Calculated properties

compound, system, functional, remark, result
AlH3(N(CH3)3) adsorbed on Al/Sc-terminated Al3Sc(111) precovered with 5.2 I per nm², slab cell with a surface area of 1.16 nm², rev-vdW-DF2, "this method missed its lab check on clean surfaces; the layer rearranges into a higher form than its reference, and a lower one may exist", adsorption energy (negative if bound) -1.18 eV
SiI3N(C(CH3)(NCH(CH3)2))(CH(CH3)2) adsorbed on Ni/Si-terminated NiSi(010) (axes b < a < c), -, optB88-vdW//rev-vdW-DF2, "the same calculation in rev-vdW-DF2 missed its lab check; the surface itself rearranges; a lower, chelated state may have been missed", "adsorption energy (negative if bound) -1.04 eV; formation energy (against CH4(g), NH3(g), SiH4(g), HI(g) and H2(g)) 2.88 eV"
Al(CH3)BrCl adsorbed on Al-terminated D023-ZrAl3(110), -, r2SCAN+rVV10//rev-vdW-DF2, the same calculation in rev-vdW-DF2 missed its lab check, "adsorption energy (negative if bound) -2.09 eV; formation energy (against Al(s), HBr(g), CH4(g), HCl(g) and H2(g)) -3.64 eV"
NF3 on clean hexagonal La2O3(0001), 0.83 intact molecules per nm², rev-vdW-DF2//r2SCAN+rVV10, "not checked against measurements; at best metastable, as a reacted form is lower in r2SCAN+rVV10", adsorption energy (negative if bound) -0.24 eV